DFT results

(001)-oriented Mg2ZnO3 surface (Immm), 18.1 Å film by GGA-PBE → surface energy per unit area 2.0 J/m2
(110)-oriented MnFeNi2 surface (P4/mmm), 7.4 Å film by GGA-PBEsol (remark: doubtful: it includes the strain energy of another functional's geometry) → surface energy per unit area 2.7 J/m2